Computed values

monoclinic CoPt₂Se₆ in C2/m by r2SCAN+rVV10 → N(E_F) including spin-orbit coupling 0.34 per eV per atom
orthorhombic UMn₅P₃ in Pnma by r²SCAN → calculated band gap 0.0 eV
C6H6N2O2 in P21/c by r2SCAN+rVV10 → mean net atomic charge of C from Bader analysis 0.56 e, mean net atomic charge of H from Bader analysis 0.32 e, mean net atomic charge of O from Bader analysis -1.27 e, mean net atomic charge of N from Bader analysis -1.37 e
rhombohedral BaCu₃ in R3̄m by r²SCAN → real part of the dielectric constant at a wavelength of 633 nm -7.2, imaginary part of the relative permittivity at 633 nm 9.6
monoclinic AgAsO₃ in C2/m by r²SCAN → formation energy per atom -1.0 eV/atom
VMoRu in P4/nmm by r²SCAN → imaginary part of the dielectric constant due to interband transitions at 0.5 eV 53, imaginary part of the dielectric constant due to interband transitions at 0.75 eV 66, imaginary part of the dielectric constant due to interband transitions at 1 eV 72, imaginary part of the dielectric constant due to interband transitions at 1.25 eV 54, imaginary part of the dielectric constant due to interband transitions at 1.5 eV 64, imaginary part of the dielectric constant due to interband transitions at 2 eV 41
rhombohedral Ba₃YScS₆ in R3̄c by r2SCAN+rVV10 shifted to the HSE06 gap → refractive index for 589 nm light polarised normal to the c axis 2.40, refractive index n in the crystallographic c direction at λ = 589 nm 2.56
trigonal K₃FeAs₂O₆ in P3̄m1 by r2SCAN+U shifted to the HSE06 gap → refractive index for 589 nm light polarised normal to the c axis 2.12, refractive index n in the crystallographic c direction at λ = 589 nm 1.96